Simulation summary

Q: What does PBEsol give for Mg3CdZn2O6 [Cm] (remark: doubtful: the differences between the cells may be largely numerical noise or rounding)?
A: The electron effective mass is 0.25 mₑ.